Simulation summary

Formula & Symmetry & System & Theory & Result \\
\hline
Hg$_4$Zn$_3$Se$_2$Te$_5$ & Cm, monoclinic & - & r²SCAN & cell length a 7.652 Å; unit-cell parameter b 4.417 Å; c 25.59 Å \\
Hf$_2$PdNiSi$_4$ & Pm, monoclinic & Ge replacing Si (site 4 of 4), 1 in 16 & r²SCAN & cell length a 6.033 Å; unit-cell parameter b 3.047 Å; c 6.807 Å; average nearest-neighbor distance at the 10-coordinate dopant site 2.769 Å; relative change in mean atomic volume 0.694 % \\
Ta$_2$W & C2/m, monoclinic & - & r²SCAN & cell length a 10.34 Å; unit-cell parameter b 3.234 Å; c 6.544 Å \\
SrAl$_2$S$_4$ & Cccm, orthorhombic & Zn replacing Al, 1 in 12 & r²SCAN & cell length a 5.969 Å; unit-cell parameter b 10.51 Å; c 10.55 Å; average nearest-neighbor distance at the 4-coordinate dopant site 2.328 Å; relative change in mean atomic volume -0.142 % \\